DFT results

| crystal | system | functional | remark | isotropic ¹¹¹Cd hyperfine coupling a [MHz] | axial ¹¹¹Cd hyperfine coupling b (A∥ = a + 2b) [MHz] |
|---|---|---|---|---|---|
| gallium nitride | complex of a germanium-for-gallium substitution and a cadmium-for-gallium substitution (GeGa–CdGa), charge +1, spin 1/2, about C1 symmetry, nucleus: Cd with 4 N at 2.13 to 2.27 Å, part of the defect, 2.27 Å from the atom with the most spin | DD-PBE0 on HSE06 geometries | the isotropic part lacks core polarization | 388 | -44.5 |